Simulation summary

At the the study of doping limits (r²SCAN, against HSE06's band edges) level, Ga2Zn2S5 [C2, monoclinic] shows a p-type doping limit relative to the valence band maximum of 1.02 eV, an n-type doping limit (E_CBM − EF) of 0.93 eV and a min(n-type doping limit below CBM, p-type doping limit above VBM) of 0.93 eV. According to r2SCAN, Ni2CoRe [Cmcm, orthorhombic] has a modulus of rigidity of 100 GPa and an elastic modulus (E) of 266 GPa. At the HSE06 level, Mg2Ti3O8 [P63mc] shows a computed electronic band gap of 4.48 eV. According to r2SCAN, Hf4Ge2N3 (01-15) [P-3m1, trigonal] has a surface energy σ of 1.28 J/m^2. At the r²SCAN+rVV10 level, MgRbCl3 [Pm-3m, cubic] shows an energy gain upon hole self-trapping of 0.74 eV and a self-trapped hole (STH) level above Ev of 2.55 eV. According to r2SCAN, W3TaC4 (21-30) [P-6m2, hexagonal] has a surface energy σ of 3.65 J/m^2. According to PBEsol, ScGe2Te2 [R-3m, rhombohedral] has a modulus of rigidity of 18 GPa and an elastic modulus (E) of 45 GPa. At the r2SCAN level, V11RhTm6K12Rb6O48 [P31m, trigonal] shows a cell volume per atom of 16.3 Å3/atom. According to r2SCAN, NbLi2KS4 [I-42m, tetragonal] has a cell volume per atom of 23.8 Å3/atom. According to r2SCAN, CdAu7 (112) [I4/mmm, tetragonal] has an E_vac − EF of 4.88 eV. At the r²SCAN+rVV10 level, W17TiEuS35 [P3m1, trigonal] shows a cell volume per atom of 18.3 Å3/atom. At the r²SCAN+rVV10 level, Ag3LuSb2S6 (0001) [R-3, rhombohedral] shows a surface energy σ of 0.44 J/m^2. According to HSE06, Sn2GaBr5 [Cmcm, orthorhombic] has a computed electronic band gap of 2.28 eV. At the TASK level, InLa3O6 [P21/c, monoclinic] shows a computed offset of the lowest direct gap above the band gap from the TASK meta-GGA of 0.00 eV. At the PBEsol level, the (210) surface of ScTiTaOs4Al [P4/mmm] shows a surface energy σ of 3.23 J/m^2. According to HSE06, SiC2H4F4 [P-1, triclinic] has a computed direct band gap of 6.48 eV.